According to r2SCAN meta-GGA, monoclinic MoNF (space group Pc, monoclinic) has a mean atomic volume of 12 A^3/atom.

At the r2SCAN meta-GGA level, monoclinic Ti2Nb3Co4CuGe5 (space group C2, monoclinic) shows a mean atomic volume of 15 A^3/atom.